Calculated properties

compound & space group & theory & result \\
\hline
HfAuAl & F-43m & PBEsol & ΔE_f -0.54 eV atom⁻¹ \\
Cd5HgZn2Se8 & P3m1 & PBEsol & elastic stiffness constant C33 94.42 GPa; elastic stiffness constant C44 13.95 GPa; Hill-averaged Poisson ratio 0.361; isotropic aggregate V_P 3.575 km/s; transverse sound velocity v_t of the polycrystalline aggregate 1.666 km/s; Debye temperature (elastic) 186.7 K \\